CuPrS₂ (111) surface (space group P2₁/c)
functional: r2SCAN meta-GGA
surface energy σ: 0.62 J m-2

FLa₄NO₈Si₂ (011) surface (space group P2₁)
functional: r2SCAN meta-GGA
remark: may be polar
surface energy σ: 1.06 J m-2

AlPaPt (331) surface (space group F4̄3m)
functional: r2SCAN meta-GGA
surface energy σ: 1.53 J m-2

Mg₁₁S₁₆TiZn₄ (110) surface (space group I4̄2m)
functional: r2SCAN meta-GGA
surface energy σ: 0.64 J m-2

GdNi₇O₁₂ (100) surface (space group Im3̄)
functional: r2SCAN meta-GGA
surface energy σ: 1.60 J m-2

C₁₀InN₂₀Zn₉ (11̄0) surface (space group P1)
functional: r2SCAN meta-GGA
surface energy σ: 0.40 J m-2

Ca5In2Pb13 (space group P4/m), (131) surface
functional: r2SCAN meta-GGA
surface energy σ: 0.47 J m-2

AsInRb₂Te (110) surface (space group Pbcm)
functional: r²SCAN+rVV10
surface energy σ: 0.28 J m-2

O₇Pt₂Sc₂ (100) surface (space group C2/c)
functional: r2SCAN meta-GGA
surface energy σ: 1.17 J m-2

PtSi₆Y₂ (010) surface (space group Cmce)
functional: r2SCAN meta-GGA
surface energy σ: 1.47 J m-2

Co₂Ir₃ (101̄0) surface (space group P6₃/mmc)
functional: r2SCAN meta-GGA
surface energy σ: 2.51 J m-2

GaInTi₆ (101̄0) surface (space group P6̄m2)
functional: r2SCAN meta-GGA
surface energy σ: 1.77 J m-2

Co₃Sn₇ (100) surface (space group Im3̄m), spin-paired calculation
functional: r2SCAN meta-GGA
surface energy σ: 0.54 J m-2

BaCuN (001) surface (space group C2/c)
functional: r²SCAN+rVV10
surface energy σ: 0.82 J m-2

NSc₃Zn₃ (100) surface (space group Fd3̄m)
functional: r2SCAN meta-GGA
surface energy σ: 1.80 J m-2

CoSiW (031) surface (space group Ama2), spin-paired calculation
functional: r2SCAN meta-GGA
surface energy σ: 3.08 J m-2